When neutral Cs_Rb (site 1 of 3) in ordered Cs0.5Rb1.5CdSn [Pm] (32-atom supercell) is calculated with B1WC, the calculated largest spacing between adjacent energy levels near the Fermi level is 0.883 eV and the calculated energy of the lowest unoccupied state relative to the highest occupied state is 0.883 eV.
We ran r²SCAN on neutral V_Sr in K2SrCr2O8 [R-3m] (52-atom host supercell, chemical potentials taken from the elemental phases) (remark: doubtful: the cell's symmetry or starting geometry may have kept it from a lower structure) and found that its formation enthalpy is 11.88 eV.